Calculated properties

* gas-phase ion-pair formation e⁻ + BMe(NH2)2 → B(NH2)2⁺ + CH3⁻ + e⁻: r2SCAN-D4//ωB97X-D3(BJ) (remark: not checked against measurements) thermochemical threshold at 0 K 10.19 eV